Simulation summary

| crystal | case | theory | remark | core-level C 1s binding-energy shift (relative to C bonded to H, O and C in gaseous MeCHO) [eV] |
|---|---|---|---|---|
| dehydrated a-SiO2 (strained, exposed Si sites, 1.4 free OH nm⁻²) | C atom (in C2H4O; bonded to H, O and C, and to O of the surface) of reacted MeCHO (inserted into a surface Si-O bond), adsorbed at a surface density of 0.69 × 10¹⁴ per cm² | HSE06 ΔSCF on r2SCAN+rVV10 geometries | not checked against measurements; one small patch, and a learned potential made the glass; the surface is metastable, as it has a lower form; other products may be lower | -0.13 |